Computed values

1. rhombohedral Al<sub>6</sub>Ge<sub>4</sub>PtY<sub>2</sub> (No. 166), neutral Ge on the Al site (next to 3 Ge and 1 Pt), 52-atom supercell: SOGGA11 density of states within about 0.4 eV of the Fermi level 0.268 states/eV per atom
2. YGa6 (P4/nbm), neutral Ga interstitial, 28-atom cell: r2SCAN+rVV10+SOC density of states within about 0.4 eV of the Fermi level 0.223 states/eV per atom
3. tetragonal MgSc<sub>5</sub>Zn<sub>4</sub> (No. 123): GGA-PBEsol density of states within about 0.4 eV of the Fermi level 0.892 states/eV per atom
4. hexagonal Al<sub>3</sub>CoTa<sub>2</sub> (No. 194): r²SCAN density of states within about 0.4 eV of the Fermi level 0.672 states/eV per atom
5. tetragonal Se<sub>4</sub>V<sub>5</sub> (No. 87), Zr on the vanadium site (12-fold site), substituted fraction x = 1/15: GGA-PBEsol density of states within about 0.4 eV of the Fermi level 0.725 states/eV per atom
6. MgRh2BiO6 (R3), neutral Rh vacancy (site 1 of 2), 40-atom cell: r²SCAN (remark: doubtful: the average over energy may be far from the value at the Fermi level itself, and can even change the other way) density of states within about 0.4 eV of the Fermi level 0.246 states/eV per atom
7. tetragonal Ag<sub>2</sub>Gd (No. 139), Zr on the Gd site, substituted fraction x = 1/9: r²SCAN density of states within about 0.4 eV of the Fermi level 0.434 states/eV per atom, spin polarisation near the Fermi level 6.08 %, net spin moment of the cell 58.35 μB, largest spin moment on one atom 7.168 μB
8. tetragonal Ag<sub>3</sub>CuLa<sub>4</sub> (No. 123), Zn on the Ag site (8-fold site), substituted fraction x = 1/12: r2SCAN+SOC density of states within about 0.4 eV of the Fermi level 0.956 states/eV per atom
9. trigonal CHfMoN (No. 157), In on the Mo site (3-fold site), substituted fraction x = 1/9: HSE density of states within about 0.4 eV of the Fermi level 0.212 states/eV per atom
10. NbWAlC (P-3m1): r²SCAN density of states within about 0.4 eV of the Fermi level 0.393 states/eV per atom
11. CrB-type BNb, P on the B site, substituted fraction x = 1/14: r²SCAN density of states within about 0.4 eV of the Fermi level 0.275 states/eV per atom
12. monoclinic Se<sub>4</sub>SnTi (No. 12): r2SCAN+D3(BJ) density of states within about 0.4 eV of the Fermi level 0.334 states/eV per atom
13. cubic In<sub>2</sub>NOY<sub>6</sub> (No. 225), neutral Y-site vacancy, 40-atom supercell: GGA-PBEsol density of states within about 0.4 eV of the Fermi level 0.470 states/eV per atom
14. tetragonal Au<sub>2</sub>Cu<sub>2</sub>Sn (No. 107), Pt on the Au site (10-fold site), substituted fraction x = 1/10: N12 density of states within about 0.4 eV of the Fermi level 0.313 states/eV per atom
15. V5MoFe2 (I4/mmm), Co substituting for Fe, 12.5% Co: GGA-PBEsol density of states within about 0.4 eV of the Fermi level 0.852 states/eV per atom, spin polarisation near the Fermi level 2.90 %, net spin moment of the cell 0.623 μB, largest spin moment on one atom 0.430 μB
16. tetragonal Ir<sub>4</sub>Sn<sub>3</sub>Sr<sub>2</sub>Zn (No. 115), neutral Sn-site vacancy (4-fold site), 30-atom supercell: HSE density of states within about 0.4 eV of the Fermi level 0.390 states/eV per atom
17. trigonal Ir<sub>3</sub>Si<sub>2</sub> (No. 164), Cu on the Ir site (11-fold site), substituted fraction x = 1/18: GGA-PBEsol density of states within about 0.4 eV of the Fermi level 0.232 states/eV per atom
18. NbSn3S8 (P3m1): BEEF-vdW density of states within about 0.4 eV of the Fermi level 0.217 states/eV per atom
19. Pd6AlSn2 (P-62m), Zn substituting for Sn, 25% Zn: MS-B86bl density of states within about 0.4 eV of the Fermi level 0.381 states/eV per atom
20. rhombohedral AgO<sub>2</sub>Tl (No. 166): SCAN density of states within about 0.4 eV of the Fermi level 0.248 states/eV per atom
21. A15 IrTi<sub>3</sub>: MS1 density of states within about 0.4 eV of the Fermi level 1.255 states/eV per atom
22. MoP (P3m1), Na substituting for Mo, 1 in 18: r²SCAN density of states within about 0.4 eV of the Fermi level 0.373 states/eV per atom
23. tetragonal AgAl<sub>2</sub>Te<sub>4</sub> (No. 111), neutral Te self-interstitial, 28-atom supercell: r²SCAN density of states within about 0.4 eV of the Fermi level 0.312 states/eV per atom
24. cubic InNbV<sub>4</sub> (No. 216), neutral Nb-site vacancy, 24-atom supercell: r²SCAN density of states within about 0.4 eV of the Fermi level 1.078 states/eV per atom
25. IrCuO4 (I41md), neutral Cu-on-Ir antisite, 24-atom cell: v2-sregTM density of states within about 0.4 eV of the Fermi level 0.664 states/eV per atom
26. tetragonal Ir<sub>3</sub>Ru (No. 139): TM density of states within about 0.4 eV of the Fermi level 0.897 states/eV per atom
27. Au, Zr substitutional, substituted fraction x = 1/27: LDA density of states within about 0.4 eV of the Fermi level 0.396 states/eV per atom
28. triclinic Al<sub>3</sub>Ru<sub>5</sub>Ta<sub>2</sub> (No. 2), neutral Ru-site vacancy (site 2 of 3), 30-atom supercell: SG4 density of states within about 0.4 eV of the Fermi level 0.452 states/eV per atom
29. triclinic In<sub>3</sub>S<sub>4</sub> (No. 2), P on the S site (5-fold site), substituted fraction x = 1/20: BEEF-vdW (remark: doubtful: the cells may differ in a second way, such as a distortion that only some of them made, so their differences needn't come from the stated change) density of states within about 0.4 eV of the Fermi level 0.146 states/eV per atom
30. hexagonal AsBaCu (No. 194), neutral Cu-site vacancy, 24-atom supercell: GGA-PBEsol density of states within about 0.4 eV of the Fermi level 0.241 states/eV per atom
31. monoclinic Hf<sub>2</sub>In<sub>3</sub>Ti<sub>4</sub> (No. 12): r²SCAN density of states within about 0.4 eV of the Fermi level 0.876 states/eV per atom
32. monoclinic AgAuCu<sub>5</sub>In<sub>2</sub> (No. 8): r²SCAN density of states within about 0.4 eV of the Fermi level 0.280 states/eV per atom, shear modulus (Hill average) 30.61 GPa, Young's modulus (Hill average) 84.88 GPa, energy of mixing from AuAg6In2 and AuCu6In2 in the C2/m structure 29.37 meV/atom, Poisson's ratio (Hill average) 0.386, longitudinal speed of sound in a polycrystal 3.961 km/s